Calculated properties

Sc in place of one N atom 2.1 Å below the TiN(100) surface, Sc relaxes off the site by rev-vdW-DF2 (remark: run without spin, though it may be magnetic; metastable, as a structure with a displaced host atom lies over 1 eV lower) => height of Sc above the clean surface's top atoms -2.58 Å, displacement of Sc from the lattice site 0.90 Å, distance from Sc to the nearest Ti 2.15 Å, distance from Sc to the nearest N 2.26 Å, Bader charge of Sc 0.53 e, largest displacement of a host atom 0.47 Å
NiSi(111) slab with one Sc atom substituted at the Ni site 1.7 Å below its Ni/Si-terminated surface, axes b < a < c, Sc relaxes off the site by rev-vdW-DF2 (remark: a host atom moved far off its site; metastable, as a structure with a displaced host atom lies lower) => height of Sc above the clean surface's top atoms -0.89 Å, displacement of Sc from the lattice site 0.94 Å, distance from Sc to the nearest Ni 2.47 Å, distance from Sc to the nearest Si 2.63 Å, Bader charge of Sc 1.38 e, largest displacement of a host atom 1.35 Å
Sc placed in a single Ti vacancy 4.2 Å below the γ-TiAl(110) surface with Al termination, indices of the four-atom cell by rev-vdW-DF2 => height of Sc above the clean surface's top atoms -4.11 Å, displacement of Sc from the lattice site 0.04 Å, distance from Sc to the nearest Ti 2.85 Å, distance from Sc to the nearest Al 2.88 Å, Bader charge of Sc 1.04 e, largest displacement of a host atom 0.11 Å